Computed values

Sc3Ru3Ge2Si in P-62m was studied in r2SCAN, where its density of electronic states g(E) within roughly 0.2 eV on either side of the Fermi level equals 0.244 states/eV per atom.
Within vdW-DF-cx, ScRhPtAu in Pmmm is found to have a density of electronic states g(E) within roughly 0.2 eV on either side of the Fermi level of 0.805 states/eV per atom and a mean carrier speed at the Fermi energy of 3.263 10⁵ m/s.
Within LDA, the barium yttrium antimonide BaYSb in P4/nmm (at the lattice parameters of BaCaSb) (remark: doubtful: the average over energy may be far from the value at the Fermi level itself, and can even change the other way) is found to have a density of electronic states g(E) within roughly 0.2 eV on either side of the Fermi level of 1.656 states/eV per atom.
the Ca-Zr-Pd compound CaZrPd2 in P4/mmm was studied in AM05, where its density of electronic states g(E) within roughly 0.2 eV on either side of the Fermi level equals 0.637 states/eV per atom.
the barium magnesium platinum germanide BaMgPtGe2 in I-4m2 was studied in optB88-vdW, where its density of electronic states g(E) within roughly 0.2 eV on either side of the Fermi level equals 0.420 states/eV per atom.
Within LDA, the nickel boride NiB4 in R-3m (ε_biax = +1% in the (0001) plane) is found to have a density of electronic states g(E) within roughly 0.2 eV on either side of the Fermi level of 0.177 states/eV per atom, an E_strain of 1.835 meV atom⁻¹ and an average in-plane stress (tensile positive) of 4.259 GPa.
Within PBEsol, the sodium vanadium hydride Na3VH6 in R-3 (at the lattice parameters of Na3CrH6) is found to have a density of electronic states g(E) within roughly 0.2 eV on either side of the Fermi level of 0.686 states/eV per atom, a spin polarization P close to the Fermi level of 100 % and a maximum local spin moment of 1.307 μ_B.
Within HSE06, the Mg-Cd-Pt-In compound MgCdPt2In2 in P-4m2 (ε_biax = +1% in the (001) plane) is found to have a density of electronic states g(E) within roughly 0.2 eV on either side of the Fermi level of 0.393 states/eV per atom and an average in-plane stress (tensile positive) of 0.942 GPa.
Within PBEsol, VRuCoSi3 in R3m (-2% biaxial strain in the (0001) plane) is found to have a density of electronic states g(E) within roughly 0.2 eV on either side of the Fermi level of 0.593 states/eV per atom, an E_strain of 10.61 meV atom⁻¹ and an average in-plane stress (tensile positive) of -6.458 GPa.
Within HSE06, the iron cobalt sulfide FeCoS2 in P-4m2 is found to have a density of electronic states g(E) within roughly 0.2 eV on either side of the Fermi level of 0.259 states/eV per atom and a mean carrier speed at the Fermi energy of 5.938 10⁵ m/s.
Within HSE12, the Ta-Ni compound TaNi2 in Cmmm is found to have a density of electronic states g(E) within roughly 0.2 eV on either side of the Fermi level of 0.579 states/eV per atom.
Within rVV10, the Sr-Ag-Al compound Sr2Ag2Al in Immm is found to have a density of electronic states g(E) within roughly 0.2 eV on either side of the Fermi level of 0.546 states/eV per atom.
Ta2WVC4 in Pmm2 was studied in optPBE-vdW, where its density of electronic states g(E) within roughly 0.2 eV on either side of the Fermi level equals 0.814 states/eV per atom.
Within WC, the Ba-Sr-Pd-Zn compound BaSrPd2Zn2 in P-3m1 (remark: doubtful) is found to have a density of electronic states g(E) within roughly 0.2 eV on either side of the Fermi level of 0.457 states/eV per atom.
the Ta-Au compound TaAu3 in P4/mmm was studied in r2SCAN, where its density of electronic states g(E) within roughly 0.2 eV on either side of the Fermi level equals 0.514 states/eV per atom, its mean carrier speed at the Fermi energy equals 6.795 10⁵ m/s, its isotropically averaged Drude plasma energy equals 6.531 eV, its unscreened plasma energy in the basal plane equals 7.112 eV, its c-axis Drude plasma frequency equals 5.176 eV and its ρ0λ averaged over transport directions equals 9.048 10⁻¹⁶ Ω m².
Within LDA, B2 nickel monoaluminide (-1% axial strain in the [110] direction) is found to have a density of electronic states g(E) within roughly 0.2 eV on either side of the Fermi level of 0.394 states/eV per atom, a mean carrier speed at the Fermi energy of 7.277 10⁵ m/s, an E_strain of 1.007 meV atom⁻¹ and a longitudinal stress in uniaxial tension (+) or compression (−) of -2.691 GPa.